Calculated properties

Task: estimate the r2SCAN+rVV10 result for the reaction Al(CH3)* + F* + Al(CH3)3(g) → Al(CH3)2* + AlF(CH3)2(g) at a top Al atom (originally bonded to 6 F) on α-AlF3(01-12) at the hexacoordinated surface site (1.92 nm² surface cell) (remark: not checked against measurements).
Answer: ΔE_uptake of the ligand 1.02 eV

Task: estimate the r2SCAN+rVV10 result for the reaction ScI2* + F* + HI(g) → ScI3* + HF(g) at a top Sc atom (originally bonded to 6 F) on ScF3(100) (6-fold coordinated site) (1.62 nm² surface cell) (remark: not checked against measurements; a state may be metastable).
Answer: ΔE_uptake of the ligand 0.88 eV

Q: What does rev-vdW-DF2//r2SCAN+rVV10 give for the reaction Hf(PEt3)* + PEt3(g) → Hf(PEt3)2* at a top Hf atom (originally bonded to 6 F; already out on the surface, 6.3 Å from its lattice site) on fluorinated monoclinic HfO2(-111) surface at a F coverage of 18.3 nm⁻² (rebuilt surface geometry, in-plane cell area 1.31 nm²) (remark: not checked against measurements; crowded by its periodic images; the surface has many rebuilt forms, and lower ones may exist; the surface is metastable, as it has a lower form)?
A: The ΔE_uptake of the ligand is -1.42 eV.

Task: estimate the HSE06-D3(BJ)//r2SCAN+rVV10 result for the reaction Ga(NMe3)* + NMe3(g) → Ga(NMe3)2* at a top Ga atom (originally bonded to 5 F) on 5-coordinated surface site of GaF3 (01-12) (2.01 nm² surface cell) (remark: not checked against measurements; a state may be metastable).
Answer: ΔE_uptake of the ligand 0.72 eV

Task: estimate the HSE06-D3(BJ)//r2SCAN+rVV10 result for the reaction Al* + F* + CH3COOH(g) → Al(CH3COO)* + HF(g) at a top Al atom (originally bonded to 3 F and 3 O) on surface-fluorinated α-Al2O3(0001), 10.2 F nm⁻² (rebuilt surface geometry, in-plane cell area 1.37 nm²) (remark: not checked against measurements; the surface has many rebuilt forms, and lower ones may exist).
Answer: ΔE_uptake of the ligand -1.44 eV

Q: What does ωB97M-V//r2SCAN+rVV10 give for the reaction HfH* + F* + SiH4(g) → HfH2* + SiH3F(g) at a top Hf atom (originally bonded to 6 F) on amorphous-phase HfOF2 (1.39 nm² surface cell) (remark: not checked against measurements; one site of one small amorphous model)?
A: The ΔE_uptake of the ligand is 0.93 eV.

Task: estimate the RPBE//r2SCAN+rVV10 result for the reaction ZrH3* + F* + SiH4(g) → ZrH4* + SiH3F(g) at a top Zr atom (originally bonded to 6 F) on β-ZrF4 (-111) surface (1.80 nm² surface cell) (remark: not checked against measurements).
Answer: ΔE_uptake of the ligand 0.22 eV

Task: estimate the ωB97M-V//r2SCAN+rVV10 result for the reaction Hf(OiPr)* + Cl* + iPrOH(g) → Hf(OiPr)2* + HCl(g) at a top Hf atom (originally bonded to 4 O and 3 Cl) on Cl-terminated (-111) surface of monoclinic HfO2 with 9.2 Cl atoms per nm² (1.31 nm² surface cell) (remark: not checked against measurements; a state may be metastable; includes the strain of a crowded layer; may include a rearrangement of the surface).
Answer: ΔE_uptake of the ligand -0.10 eV

Q: What does RPBE//r2SCAN+rVV10 give for the reaction Zr* + F* + CF3COOH(g) → Zr(CF3COO)* + HF(g) at the added Zr atom (originally bonded to 6 F) on β-ZrF4(100) with one added ZrF4 unit (1.54 nm² cell) (remark: not checked against measurements)?
A: The ΔE_uptake of the ligand is 0.21 eV.

Task: estimate the ωB97M-V//r2SCAN+rVV10 result for the reaction La* + Cl* + C2H6(g) → La(C2H5)* + HCl(g) at a top La atom (originally bonded to 8 Cl) on LaCl3(10-10) surface (1.96 nm² surface cell) (remark: not checked against measurements).
Answer: ΔE_uptake of the ligand 2.85 eV